First-principles data

| Formula | System | Functional | Remark | Result |
|---|---|---|---|---|
| sodium- and aluminum-codoped wurtzite ZnO, with 16.7% and 16.7% of cation sites occupied, respectively | zero stress, one Zn32Na8Al8O48 SQS supercell, coherent switching path through the planar layered-hexagonal structure | PBEsol | not checked against measurements | ferroelectric switching barrier 73.6 meV per formula unit; energy of the switched state referenced to the as-built state, dopants staying on the same sites -3.9 meV per formula unit; spontaneous polarization P_s (half the switched charge along c) 82.7 μC/cm² |
| m-hafnium dioxide | substitutional silicon impurity at the hafnium site adjacent to a substitutional nitrogen impurity at the oxygen site, charge 0, spin 1/2, on the O site with 4 Hf at a mean 2.20 Å, about C1 symmetry, nucleus: Hf with 6 O at 2.03 to 2.23 Å and 1 N at 2.44 Å, 2.44 Å from the atom with the most spin | HSE06 | this charge is never the stable one; the isotropic part lacks core polarization | isotropic hyperfine coupling constant of ¹⁷⁷Hf -0.74 MHz; axial part (A∥ − A_iso)/2 of the ¹⁷⁷Hf hyperfine tensor 2.66 MHz |
| rhombohedral yttrium oxyfluoride | silicon interstitial defect | r2SCAN with HSE06 band edges | a lower state may be missing; the host's gap may be too narrow; the carriers probably lie mostly on the host's atoms | trap level E_t − E_v (-2/0) 4.99 eV; trap depth E_c − E_t (-2/0) 1.65 eV |
| a-In–Ga–Zn–O with cation ratio In:Ga:Zn = 10:1:1 | O vacancy holding one H (charge 0; as H on metal; the missing O was bonded to 3 In; nearest metals In at 2.1 Å, In at 2.1 Å, In at 3.1 Å, In at 3.7 Å and Ga at 3.7 Å) | r²SCAN | not checked against measurements; a learned potential made the glass; it may ionize in a larger cell; this form is never the stable one in HSE06 | overall ESR hyperfine broadening from In, Ga and H nuclei (standard deviation σ) 494.0 mT; overall ESR hyperfine broadening from In, Ga and H nuclei (standard deviation σ, single dominant nucleus excluded) 58.5 mT; spin-density participation ratio normalised to a cell of about 180 atoms 0.049 |